formula; case; theory; remark; result
Q³ α-cristobalite SiO2(101) surface (4.9 SiOH nm⁻²); band of the O-H stretch of OH bonded to Si (one mode per cell) at the reacting site after the step O-HfI3* + H → O-HfI2* + HI (earlier: HfI4 binds at O-H and loses I as HI), 1.6 nm² supercell; PBEsol; the product may have lower forms; mean length of the bonds involved in the stretch 0.973 angstrom
uncovered (0001) face of ruthenium; band of the W-Cl stretch of Cl bonded to W (one mode per cell) at the reacting site after the step WCl5 → WCl4* + Cl*, 1.0 nm² supercell; PBEsol; "other bonds also changed, which the equation doesn't show; the product may have lower forms"; mean length of the bonds involved in the stretch 2.311 angstrom
hydroxylated monoclinic HfO2(-111) slab carrying 2.3 bridging and 2.3 terminal OH groups per square nanometer; band of the antisymmetric Hf-O stretch of O bonded to three Hf and Ru (one mode per cell) at the reacting site after the step O-H* + Ru(EtCp)(dmpd) → O-Ru(EtCp)* + Hdmpd (dmpd = 2,4-dimethylpentadienyl), 1.3 nm² supercell; r²SCAN+rVV10; the product may have lower forms; "mean length of the bonds involved in the stretch 2.130 angstrom; bond-parallel Cartesian force constant k∥ between the two bonded atoms 4.4 eV/Å²"
a-InGaZnO4 with 6.9 surface OH sites per nm²; band of the O-H stretch of weakly hydrogen-bonded OH bonded to Ga (one mode per cell) at the reacting site after the step O-H* + AlMe3 → O-AlMe2* + CH4, 1.2 nm² supercell; r²SCAN+rVV10; "one small patch, and a learned potential made the glass; the product may have lower forms"; "mean length of the bonds involved in the stretch 0.964 angstrom; bond-parallel Cartesian force constant k∥ between the two bonded atoms 48.6 eV/Å²; hydrogen-bonded H···C separation 2.48 angstrom"
uncovered (111) face of rhodium; band of the antisymmetric C-H stretch of CH3 bonded to Al and Rh (2 modes per cell) at the reacting site before the step Cl* + AlMe2* → AlMe2Cl (earlier: AlMe2Cl monomer dissociates at its bond to Cl), 1.0 nm² supercell; PBEsol; -; mean length of the bonds involved in the stretch 1.110 angstrom
H–Si(100)(2×1) with one Si–H bond per dimer atom; "band of the Si-H stretch of SiH bonded to three Si (the higher in wavenumber of 2 such; 2 modes per cell) at the reacting site after the step Si-H* + Mo(NtBu)2(NMe2)2 → Si-Mo(NtBu)2(NMe2)* + HNMe2, 1.2 nm² supercell"; rev-vdW-DF2; the product may have lower forms; mean length of the bonds involved in the stretch 1.502 angstrom
NH2/NH-terminated β-Si3N4(0001) (6.0 NH2 nm⁻², 6.0 NH nm⁻²); "band of the antisymmetric Si-C stretch of CH3 bonded to Si (mixed with the rock of CH3 bonded to Si; 2 modes per cell) at the reacting site after the step N-H* + SiMe3Cl → N-SiMe3* + HCl, 1.5 nm² supercell"; rev-vdW-DF2; the product may have lower forms; mean length of the bonds involved in the stretch 1.884 angstrom
GaAs(110), with one OH on each top Ga and one H on each top As; "band of the Mo-O stretch of O bonded to Ga and Mo (mixed with the Ga-O stretch of O bonded to Ga and Mo; one mode per cell) at the reacting site after the step O-H* + MoO2Cl2 → O-MoO2Cl* + HCl, 1.4 nm² cell"; PBEsol; the product may have lower forms; mean length of the bonds involved in the stretch 1.797 angstrom
uncovered (110) face of molybdenum; band of the antisymmetric C-H stretch of CH3 bonded to Si (2 modes per cell) at the reacting site after the step SiMe3(NMe2) → SiMe3* + NMe2*, 1.1 nm² supercell; r²SCAN+rVV10; the product may have lower forms; "mean length of the bonds involved in the stretch 1.094 angstrom; bond-parallel Cartesian force constant k∥ between the two bonded atoms 30.2 eV/Å²"
uncovered (111) face of iridium; "band of the antisymmetric Mo-F stretch of F bonded to Mo (the higher in wavenumber of 2 such; one mode per cell) at the reacting site after the step MoF6 → MoF5* + F*, 1.0 nm² supercell"; rev-vdW-DF2; the product may have lower forms; mean length of the bonds involved in the stretch 1.850 angstrom
uncovered (100) face of copper; band of the Mo-O stretch of O bonded to two Cu and Mo (one mode per cell) at the reacting site after the step MoO2Cl2 → MoO2Cl* + Cl*, 1.0 nm² supercell; PBEsol; the product may have lower forms; mean length of the bonds involved in the stretch 1.789 angstrom
hydroxylated α-Al2O3(0001), with 15.3 bridging OH per nm²; "band of the antisymmetric Mo-F stretch of F bonded to Mo (mixed with the bend of OH bonded to two Al; the higher in wavenumber of 2 such; 2 modes per cell) at the reacting site after the step O-H* + MoF6 → O-MoF5* + HF, 1.4 nm² cell"; PBEsol; the product may have lower forms; mean length of the bonds involved in the stretch 1.880 angstrom